First-principles data

Task: estimate the MEAM (force field) result for the (110) face of CrNi5 (space group P4/mmm, tetragonal) (6.9 Å film).
Answer: E_surf 1.93 J m⁻²

Q: What does r²SCAN+rVV10 give for W substituting for Bi in La3BiO (space group R-3m) (1 in 7)?
A: The electronic DOS in a window of about ±0.4 eV centered on the Fermi energy is 0.868 states/eV per atom.

Q: What does DFT (PBEsol) give for the (110) surface of FeRh5Ga4 (space group P4/mmm) (4.2 Å film)?
A: The work function φ is 4.88 eV.

Task: estimate the SG4 result for the (11-20) surface of Mg4IrPtAl2 (space group P-6m2) (4.3 Å film).
Answer: electronic DOS in a window of about ±0.2 eV centered on the Fermi energy 0.610 states/eV per atom